Simulation summary

gas-phase oxidative addition MoCp2 + H2O → MoHCp2(OH) by ωB97X-D3(BJ) → q_Hirshfeld(Mo) in the first reactant 0.36 e, O–H bond length (reacting bond, second reactant) 0.96 angstrom, O-H Mayer BO (reacting bond, reactant 2) 1.00, Hirshfeld charge on O in the second reactant -0.33 e
the reaction Si2H6* → 2 SiH3* on Mo(110) precovered with 8.0 O per nm², 1.12 nm² cell by optB88-vdW//rev-vdW-DF2 (remark: the same calculation in rev-vdW-DF2 missed its lab check on clean surfaces' barriers; the layer rearranges into a higher form than its reference, and a lower one may exist) → transition-state energy referenced to the vapour-phase reactant -1.47 eV
indium gallium zinc oxide (InGaZnO4) (No. 10), Ga antisite on the Zn site paired with an In vacancy, Ga and Zn ordered in rows, charge -1, spin 1/2, on the In site with 6 O at a mean 2.19 Å, about Cs symmetry, nucleus: In with 6 O at 2.15 to 2.21 Å, 3.83 Å from the atom with the most spin by DD-PBE0 on HSE06 geometries (remark: the isotropic part lacks core polarization) → indium-115 isotropic HFC constant -2.15 MHz, axial hyperfine parameter b for indium-115 (with A∥ = a + 2b) 0.39 MHz
HCOOH adsorbed on the Ru(0001) surface precovered with 11.8 × 10^14 O atoms/cm², cell cross-section 1.02 nm^2 by optB88-vdW//rev-vdW-DF2 (remark: the same calculation in rev-vdW-DF2 missed its lab check on clean surfaces) → binding energy to the surface (negative if bound) -0.70 eV, ΔE_ads relative to the clean surface (positive = weaker adsorption) 0.16 eV
quartz (silicon(IV) oxide) (No. 154), O-site As, net magnetization 1 μB (q = +2), 0 μB (q = +1), metastable geometry for q = +1 by r²SCAN (remark: it has rearranged away from the named sites; a lower electronic state was found; a lower state was found) → generalised configuration coordinate offset ΔQ between the +2 and +1 charge states 2.17 amu^½ Å, peak atomic displacement for the +2/+1 charge-state pair 0.14 angstrom
In2O3 (amorphous), O atom (bonded to 4 In; 3.82 Å from the defect) at an O vacancy (charge 0; the missing O was bonded to 3 In; nearest metals In at 1.9 Å, In at 2.4 Å, In at 3.1 Å, In at 3.7 Å and In at 3.8 Å) by LAK on r2SCAN geometries (remark: such values missed their lab check; a learned potential made the glass; the structure isn't a minimum in HSE06; it may ionize in a larger cell; includes a lasting rearrangement of the glass; the sign means little, as η is near 1) → oxygen-17 quadrupolar coupling C_Q 2.59 MHz
polar orthorhombic hafnium dioxide (No. 29), Hf-site Lu, μ_tot(q = 0) = 1 μB, μ_tot(q = -1) = 0 μB by DD-r2SCAN (remark: the same atoms are lower as another defect) → generalised configuration coordinate offset ΔQ between the 0 and -1 charge states 3.38 amu^½ Å, peak atomic displacement for the 0/-1 charge-state pair 0.15 angstrom
β-Si3N4(0001) with 6.0 NH2 and 6.0 NH per nm², band of the N-H stretch of weakly hydrogen-bonded NH bonded to two Si (mixed with the N-H stretch of hydrogen-bonded NH bonded to two Si; one mode per cell) at the reacting site after the step Mo(CO)6 → Mo(CO)5* + CO, 1.5 nm² cell by GGA-PBEsol (remark: the product may have lower forms) → average length of the stretching bonds 1.029 angstrom